Computed values

With r²SCAN+rVV10, we obtain for MnOCl<sub>2</sub> (space group Immm) an average volume per atom of 17.0 Å3/atom.